{"compound": "m-HfO2", "system": "Au substituting for Hf, net spin 0 μB at charge -1 and 1 μB at charge -2", "method": "HSE", "remark": "such values missed their lab check", "full width at half maximum of the emission band at 0 K for electron capture at charge -1 [eV]": 0.61}
{"compound": "diamond cubic Si", "space_group": "Fd-3m", "system": "Au on Si's site, net spin 1 μB at charge 0 and 0 μB at charge -1", "method": "DD-r2SCAN", "remark": "the spin is unsure; such values missed their lab check", "full width at half maximum of the emission band at 0 K for electron capture at charge 0 [eV]": 0.10}
{"compound": "β-Si3N4", "system": "Sb substituting for Si, net spin 0 μB at charge -1 and 1 μB at charge -2", "method": "DD-r2SCAN", "remark": "it has rearranged away from the named sites; such values missed their lab check", "free-to-bound emission linewidth at 0 K (hole capture in charge state -2) [eV]": 0.56}
{"compound": "4H-SiC", "system": "Sc substituting for Si, on the quasi-cubic site of Si, net spin 1 μB at charge 0 and 0 μB at charge -1", "method": "HSE", "remark": "such values missed their lab check", "full width at half maximum of the emission band at 0 K for electron capture at charge 0 [eV]": 0.40}